DFT results

Formula & Symmetry & System & Method & Result \\
\hline
Ba1 Pb1 Sn1 & P6$_3$mc, #186 & - & r²SCAN+rVV10 & formation energy -0.7 eV atom⁻¹ \\
B2 Cr1 Mo2 & P4/mbm, #127 & - & DFT-PBEsol & total magnetic moment per atom 0.0 Bohr magnetons per atom \\
chalcopyrite NaPN$_2$ & - & - & AFQMC on cohesion (with the RPA's size correction) & atomisation energy per atom calculated with AFQMC 4.34 eV atom⁻¹; relative correlation contribution to the cohesive energy 48 % \\
Pb1 Se3 Sn1 & P2$_1$/m, #11 & - & r²SCAN+rVV10 & cell volume per atom 29 Å^3/atom \\
SiS & C2/c & - & AFQMC on cohesion (with the RPA's size correction) & atomisation energy per atom calculated with AFQMC 4.37 eV atom⁻¹; relative correlation contribution to the cohesive energy 41 % \\
Co1 O5 Sc1 Zr1 & P-1, #2 & - & r²SCAN+U & cell volume per atom 11 Å^3/atom \\
VO$_2$(B) & - & - & r²SCAN+U & largest site-resolved magnetic moment 1.06 Bohr magnetons; magnetization 0.34 T; absolute value of the spin polarization at E$_F$ 100 %; energy advantage of parallel spin alignment over the best alternative arrangement 7 meV per magnetic atom \\
ScFe2 & Fd-3m & (210) surface & DFT-r2SCAN & E$_{surf}$ 2.1 J m⁻² \\